[rev-vdW-DF2] the reaction TaCl5* + SiH3* → TaCl4* + SiH3Cl* on Si-terminated TaSi2(10-12) (remark: the barrier may be far too high, as the path may not begin at the reactant's lowest pose; further bonds break past the saddle): length of the breaking Ta-Cl bond in the transition state = 2.61 angstrom, chlorine-silicon distance in the activated complex (bond being formed) = 2.57 angstrom, rigid-slab imaginary frequency at the first-order saddle point, given as a positive number = 162 cm-1, net Bader charge of the adsorbate at the transition state = -0.93 e, ZPE difference between transition state and initial state = -0.02 eV
[rev-vdW-DF2] TaN(10-11) surface reaction Ta(NH)Cl5* → Ta(NH)Cl4* + Cl* (ε phase, N-terminated slab): length of the breaking Ta-Cl bond in the transition state = 3.00 angstrom, rigid-slab imaginary frequency at the first-order saddle point, given as a positive number = 72 cm-1, net Bader charge of the adsorbate at the transition state = -1.73 e, ZPE difference between transition state and initial state = 0.00 eV
[rev-vdW-DF2] *TaCl4 → *TaCl3 + *Cl on Al3Ta(110) (Al-terminated): length of the breaking Ta-Cl bond in the transition state = 3.36 angstrom, rigid-slab imaginary frequency at the first-order saddle point, given as a positive number = 84 cm-1, net Bader charge of the adsorbate at the transition state = -2.06 e, ZPE difference between transition state and initial state = -0.02 eV